A nearest-neighbor Li_Ga–Sc_Ga pair in wurtzite gallium nitride (charge -1, spin 1/2, about C1 symmetry, nucleus: Ga with 4 N at 1.93 to 1.95 Å, 1.94 Å from the atom with the most spin, the lower in isotropic coupling's size of 2 such) was studied in HSE (remark: the isotropic part lacks core polarization), where its ⁶⁹Ga isotropic hyperfine coupling equals -99.7 MHz and its dipolar hyperfine coupling T(⁶⁹Ga) (A∥ = A_iso + 2T) equals -0.59 MHz.

Within DD-PBE0 on HSE06 geometries, a nearest-neighbor Ca_Ga–Li_i pair in β-gallium(III) oxide (space group C2/m) (charge +1, spin 1/2, on the Ga site with 6 O at a mean 2.00 Å, about C1 symmetry, nucleus: Ga with 4 O at 1.80 to 1.91 Å, 1.91 Å from the atom with the most spin) (remark: the isotropic part lacks core polarization) is found to have a ⁶⁹Ga isotropic hyperfine coupling of -71.4 MHz and a dipolar hyperfine coupling T(⁶⁹Ga) (A∥ = A_iso + 2T) of 1.90 MHz.